Crystal  System  Functional  Minimum C-Mo distance between adsorbate C and surface Mo [Å]
SiMe3(NHSiMe3) adsorbed on bare Mo(110)  associative (non-dissociative) adsorption at 0.89 nm⁻²  rev-vdW-DF2  2.65